DFT results

compound; theory; shortest bond from adsorbate N to surface Pt [Å]; C-H bond length within the adsorbate [Å]; C-N bond length within the adsorbate [Å]; N-H bond length within the adsorbate [Å]
CH3NH2 adsorbed on Pt(111); rev-vdW-DF2; 2.12; 1.10; 1.48; 1.03